1. Au5Cu, (100) film, about 10 Å thick, with Pd for the outermost Au: DFT-r2SCAN work function 4.92 eV
2. Co5 Fe6 Ni1, (10-10) film, film thickness ~10 Å, {211}-oriented with respect to the parent cubic axes: DFT-r2SCAN work function 4.16 eV